ωB97M-V/SMD//B3LYP-D4 run on the first intermediate in the aqueous cleavage of the Sn-O bond of SnF3-OSi(OH)3 (a cluster model of a silicate of Sn) by HF, 3 further explicit waters, etchant at 1 mol/L, a path on which the metal first binds the new group; at this point: with the bond whole and a new group other than water on the metal finished: Sn-O Wiberg bond order (bond to the leaving group) = 0.54, intrinsic atomic orbital charge on the central Sn = 2.12 e, intrinsic atomic orbital charge on the leaving O = -1.05 e
ωB97M-V/SMD//B3LYP-D4 run on first intermediate for Sn-O bond breaking with aqueous HF2⁻ as the etching species (SnO represented by the Sn(OH)-OSnOH cluster), 3 further explicit waters, etchant at 1 mol/L, a path on which the metal first binds the new group; at this point: with the bond whole and a new group other than water on the metal finished: Sn-O Wiberg bond order (bond to the leaving group) = 0.50, intrinsic atomic orbital charge on the central Sn = 1.18 e, intrinsic atomic orbital charge on the leaving O = -0.86 e, Sn-F Wiberg bond order (new bond) = 0.44